According to vdW-DF2, As2Cd2Ge2P2PbSn [P1, No. 1] has a DOS near E_F (about ±0.4 eV) of 0.225 states/eV per atom.